Calculated properties

the gas-phase dissociation Ti(NH2)(NMe2) → Ti(NMe2) + NH2 / ωB97M-V//ωB97X-D3(BJ) (remark: not checked against measurements; a structure keeps a stray imaginary mode; a ground state's spin is unsure) / bond strength (BDE, 0 K) 4.05 eV
w-GaN:Sb with Sb at 4.17% of cation sites, σ = 0, single SQS configuration, Ga46Sb2N48 / DFT (LDA) (remark: not checked against measurements) / a-axis length 3.169 Å / unit-cell dimension along the c axis 5.185 Å
free-standing (001) slab of polar orthorhombic (Pca21) HfO2 with 6 cation layers, polar axis: c, cell area: 26 Å², H2O uptake: 1 per face per cell, face labels: as-cut polarization / r2SCAN+rVV10 (remark: not checked against measurements; the film left that phase as it relaxed, and what it became depends on the search) / average M–O_2c bond length on the positive polar face 1.96 Å / average Bader charge on O atoms bonded to 2 cations at the positively polarized surface -1.22 e / average M–O_4c bond length on the positive polar face 2.19 Å / average Bader charge on O atoms bonded to 4 cations at the positively polarized surface -1.36 e / average length of the bond from OH to its 1 coordinating metal ion at the positive polar termination 2.03 Å / mean atoms-in-molecules (AIM) charge of OH linked to 1 cation on the positively poled face -0.66 e
m-ZrO2, N(O)-V(O) pair, net charge +1, at one O lattice position having 3 Zr atoms 2.05 to 2.16 Å away and another having 4 Zr atoms 2.15 to 2.27 Å away / DFT-r2SCAN (remark: such values missed their lab check) / initial-state O 1s core-level binding-energy shift relative to the perfect crystal (single atom 2.7 Å from the defect center, lower value of the 2 inequivalent sites at that distance) 0.08 eV / initial-state O 1s core-level shift (CLS, binding-energy scale) from pristine bulk for one atom in the shell 2.7 Å from the defect center, higher in value of the shell's 2 site classes 0.16 eV / initial-state O 1s core-level binding-energy shift relative to the perfect crystal (single atom 2.9 Å from the defect center, lower value of the 2 inequivalent sites at that distance) 0.09 eV / mean O 1s BE shift vs. defect-free bulk in the initial-state approximation (2 atoms 2.9 Å from the defect centre, higher-valued of 2 groups at this distance) 0.38 eV / initial-state O 1s core-level binding-energy shift relative to the perfect crystal (single atom 3.0 Å from the defect center, lower value of the 2 inequivalent sites at that distance) 0.17 eV / initial-state O 1s core-level shift (CLS, binding-energy scale) from pristine bulk for one atom in the shell 3.0 Å from the defect center, higher in value of the shell's 2 site classes 0.27 eV
cubic In2O3, N(O)-Si(In) pair, charge +3, spin 1/2, on the In site with 6 O at a mean 2.19 Å, about C1 symmetry, nucleus: In with 6 O at 2.12 to 2.31 Å, 3.21 Å from the atom with the most spin / DD-PBE0 on HSE06 geometries (remark: the isotropic part lacks core polarization) / Fermi contact hyperfine parameter a of ¹¹⁵In 73.6 MHz / axial hyperfine parameter b for indium-115 (with A∥ = a + 2b) 6.56 MHz
amorphous Ga2O3, O atom (bonded to 3 Ga; 2.61 Å from the defect) at an O vacancy holding one H (charge -1; as H on metal; the missing O was bonded to 3 Ga; nearest metals Ga at 1.1 Å, Ga at 1.6 Å, Ga at 2.5 Å, Ga at 3.1 Å and Ga at 3.4 Å) / HSE06 on r2SCAN geometries (remark: such values missed their lab check; a learned potential made the glass; metals trap two of the electrons, and in HSE06 such forms are almost never as stable as charge +1) / ¹⁷O QCC (C_Q) 5.69 MHz
amorphous InGaZnO4, O atom (bonded to 2 In and 1 Ga; to 2 In and 2 Ga without the defect; 3.28 Å from the defect) at an O vacancy holding one H (charge +1; as H on metal; the missing O was bonded to 1 Ga and 3 Zn; nearest metals Zn at 1.8 Å, Zn at 1.9 Å, Zn at 2.6 Å, Ga at 3.0 Å and In at 3.4 Å) / LAK on r2SCAN geometries (remark: such values missed their lab check; a learned potential made the glass) / ¹⁷O QCC (C_Q) 4.06 MHz
amorphous SiO2 with 4.1 OH per 100 Å² of surface, MoO2Cl2 adsorbed on a full inhibitor layer of trimethoxy(phenyl)silane (bound by SiPh(OMe)3 + H* → SiC8H11O2* + CH4O; 2.1 per nm²), less one molecule per cell,, surface cell area 1.45 nm² / transition-state theory on rev-vdW-DF2//r2SCAN+rVV10 (remark: not checked against measurements; one patch of a glass that a learned potential made; the reference layer relaxed to a lower form; the slab has a lower form; with estimated vibrations) / Arrhenius parameter Ea of molecular desorption at 400 °C 0.78 eV / base-10 logarithm of the rate constant for desorption of the intact molecule in s⁻¹ at 250 °C 10.1 / base-10 logarithm of the rate constant for desorption of the intact molecule in s⁻¹ at 400 °C 11.9 / base-10 logarithm of the rate constant for desorption of the intact molecule in s⁻¹ at 550 °C 12.9
appearance of O⁺ from gaseous MoO2(OH)2 under electron impact (co-products: MoO(OH)2 + 2 e⁻) / CCSD(T)//ωB97X-D3(BJ) (remark: not checked against measurements; a large triples correction; a ground state's spin is unsure) / thermochemical threshold at 0 K 20.13 eV
C49 HfSi2 (#63), (111) single crystal, in-plane transport perpendicular to [10-1], fully diffuse surface scattering (p = 0) / r2SCAN + a Boltzmann size-effect model (remark: not checked against measurements; its bulk resistivity comes from a calculation that missed its lab check) / electrical resistivity as a 5 nm thin film at 295 K 80.2 μΩ·cm / electrical resistivity as a 10 nm thin film at 295 K 58.8 μΩ·cm / electrical resistivity as a 20 nm thin film at 295 K 47.0 μΩ·cm
pristine Ru(0001), (ethylcyclopentadienyl)(pyrrolyl)ruthenium adsorbed on a full inhibitor layer of (dimethylamino)trimethylsilane (bound by SiMe3(NMe2) → SiC5H14N* + ½ H2; 1.9 per nm²), surface cell area 1.57 nm² / transition-state theory on rev-vdW-DF2//r2SCAN+rVV10 (remark: not checked against measurements; with estimated vibrations) / base-10 logarithm of the rate constant for desorption of the intact molecule in s⁻¹ at 150 °C 12.2
gas-phase dissociation SiH3(iBu) → SiH2(iBu) + H / PBE0-D3(BJ)//ωB97X-D3(BJ) (remark: not checked against measurements) / bond strength (BDE, 0 K) 3.71 eV
clean Ge(100)-p(2×2) surface with buckled dimers, etch step PF3(g) → F (on 1 Ge) + PF2 (on 1 Ge) (PF3 breaking its P-F bond), cell area 1.28 nm² / HSE06-D3(BJ)//r2SCAN+rVV10 (remark: not checked against measurements; a higher saddle may lie on the way) / activation energy from the adsorbed state 0.75 eV / ETS (relative to separated reactants) -0.03 eV / backward barrier 0.48 eV
O absorbed interstitially just under the (110) surface of Cu, 1.8 O nm⁻², minimum-energy subsurface site no deeper than 2.15 Å / rev-vdW-DF2 / O local vibrational mode (LVM) frequency, lowest of three, host frozen 289 cm-1 / second lowest of the three O normal-mode frequencies in a rigid host 341 cm-1 / wavenumber ν̃ of the highest of three localised oxygen vibrations in a static lattice 430 cm-1
the Si vacancy on Pd/Si-terminated Fe2P-type Pd2Si(0001), ideal cut, lowest-energy termination / RPBE (remark: the same calculation in r2SCAN missed its lab check on pure metals' adatoms; the crystal distorts easily, so it may depend on the cell) / hopping barrier 0.93 eV / Q (E_f + Em) for the stoichiometric crystal at 300 °C 1.59 eV
a-In–Ga–Zn–O with cation ratio In:Ga:Zn = 3:1:2, O atom (bonded to 3 In; to 3 In and 1 Zn without the defect; 3.44 Å from the defect) at interstitial H (charge -1; as a hydroxyl; nearest metals Zn at 2.4 Å, Zn at 2.4 Å, Zn at 2.5 Å, In at 2.8 Å and In at 2.9 Å) / DFT-r2SCAN (remark: not checked against measurements; a learned potential made the glass; metals trap two of the electrons, and in HSE06 such forms are almost never as stable as charge +1; without the cell's charged background, about 0.2 eV higher per unit of positive charge; with the core hole its sign may differ) / initial-state oxygen 1s core-electron binding energy minus its mean value in the film without defects -0.19 eV / initial-state contribution to the O 1s binding energy shift, referenced to the same atom with no defect present -0.53 eV